Calculated properties

Q: What does r2SCAN-D4//ωB97X-D3(BJ) give for the oxidative addition RhH(CO)3(g) + NH3(g) → RhH2(NH2)(CO)3(g) (remark: the same calculation in ωB97M-V missed its lab check on transition metals' reaction enthalpies)?
A: The enthalpy of reaction at 298 K is 75.2 kJ/mol.